First-principles data

strontium dicarbide (SrC$_{2}$) (P-1), starting from P-1 structure 2 | GGA-PBEsol | energy relative to the P-1 (form 1) phase: -0.010 meV per atom